Simulation summary

formula & space group & case & method & remark & result \\
\hline
B3 AlAs & - & Se replacing As, at the chemical potential limit most favorable to the defect & r²SCAN with HSE06 band edges & further charges may be stable & E$_{form}$ at the VBM (q = +1) -0.96 eV; E$_{form}$ at the VBM (q = 0) 1.09 eV; E$_{form}$ at the VBM (q = -1) 3.66 eV \\
orthorhombic CdCsP$_{3}$O$_{9}$ & Pnma & Cl replacing O, 4c position, (x, y, z) = (0.36, 0.25, 0.57), growth chemical potentials minimizing the defect's E$_{form}$ & r²SCAN with HSE06 band edges & - & E$_{form}$ at the VBM (q = +1) -1.79 eV; E$_{form}$ at the VBM (q = 0) 2.52 eV; E$_{form}$ at the VBM (q = -1) 5.46 eV \\
tetragonal GeS$_{2}$ & P4$_{2}$/nmc & O replacing S, at the chemical potential limit most favorable to the defect & r²SCAN+rVV10 with HSE06 band edges & - & E$_{form}$ at the VBM (q = 0) 0.62 eV; E$_{form}$ at the VBM (q = -1) 3.07 eV; E$_{form}$ at the VBM (q = -2) 5.37 eV \\
orthorhombic Nb$_{2}$Mg$_{3}$O$_{8}$ & Cmce & N replacing O, Wyckoff position 8f (0, 0.0, 0.24), at the chemical potential limit most favorable to the defect & r²SCAN with HSE06 band edges & - & E$_{form}$ at the VBM (q = +1) 1.62 eV; E$_{form}$ at the VBM (q = 0) 2.94 eV; E$_{form}$ at the VBM (q = -1) 5.25 eV \\
BaS2 & C2/c & As on S's site, in the growth that favours it most & r²SCAN+rVV10 with HSE06 band edges & - & E$_{form}$ at the VBM (q = +1) 1.74 eV; E$_{form}$ at the VBM (q = 0) 2.33 eV; E$_{form}$ at the VBM (q = -1) 3.84 eV \\
tetragonal Pt$_{2}$BaS$_{3}$ & P4$_{1}$2$_{1}$2 & K replacing Ba, at the chemical potential limit most favorable to the defect & r²SCAN with HSE06 band edges & - & E$_{form}$ at the VBM (q = 0) 0.94 eV; E$_{form}$ at the VBM (q = -1) 1.00 eV \\
monoclinic GaBeCuSe$_{3}$ & Cm & Li replacing Be, at the chemical potential limit most favorable to the defect & r²SCAN with HSE06 band edges & further charges may be stable & E$_{form}$ at the VBM (q = -1) 0.66 eV \\
brannerite-type MgV2O6 & C2/m & V vacancy, in the growth that favours it most & r²SCAN with HSE06 band edges & - & E$_{form}$ at the VBM (q = +3) 2.77 eV; E$_{form}$ at the VBM (q = +2) 3.19 eV; E$_{form}$ at the VBM (q = +1) 4.42 eV; E$_{form}$ at the VBM (q = 0) 5.91 eV; E$_{form}$ at the VBM (q = -1) 7.66 eV; E$_{form}$ at the VBM (q = -2) 10.66 eV \\